Calculated properties

Crystal, Space group, System, Theory, Harmonic mean of the directional hole effective masses [m_e]
Al4P2AsSb, "Pmm2, #25", at 1.5 GPa, PBEsol, 0.360